First-principles data

According to r²SCAN+rVV10, Ca₃Ag₂Al₇ (R-3m) has a theoretical energy band gap of 0.00 eV.
According to DFT-HSE06, wurtzite indium bismuthide (remark: doubtful: the cell isn't fully relaxed) has a theoretical highest occupied to lowest unoccupied eigenvalue gap of 0.032 eV.
At the r²SCAN+rVV10 level, a neutral Te self-interstitial (Teᵢ) in WMo₂VTe₈ (P3m1) (calculated in a cell of 36 atoms) (remark: doubtful: the cells may differ in a second way, such as a distortion that only some of them made, so their differences needn't come from the stated change) shows a maximum atomic displacement in the host lattice of 1.856 Å.
According to optB86b-vdW, Y₃RhGa₃Sn₂(10-10) surface (P-62m) (18.6-Å-thick slab) (remark: doubtful: it includes the strain energy of another functional's geometry) has a surface energy per unit area of 1.03 J m⁻².
At the PET-OMat-S (machine-learned potential) level, a Dy atom occupying an Y lattice site (DyY) in YPt₂Ni₃ (P6/mmm) (on 1 of 6 sublattice sites) shows a substitutional energy of -0.03 eV.
At the SevenNet-0 (machine-learned potential) level, BaSc₂S₃(11-20) surface (P-3m1) (9.5-Å-thick slab) shows a surface energy per unit area of 0.50 J m⁻².
At the DFT-HSE06 level, CaAu₄Cd₂(100) surface (I4/mmm) (3.5-Å-thick slab) shows an E_vac − EF of 4.78 eV.
According to DFT-PBEsol, a Li atom occupying a Cu lattice site (LiCu) (site 2 of 2) in BaCu₃O₄ (Cmmm) (on 1 of 12 sublattice sites) (remark: doubtful: the moment doesn't fit the electron count, so bands are partly filled on this k-mesh) has a density of states within about 0.4 eV of the Fermi energy of 0.295 states/eV per atom, a spin polarization near EF of 8.86 %, a net spin magnetic moment per cell of 1.216 μ_B and a highest spin moment of any atom of 0.366 μ_B.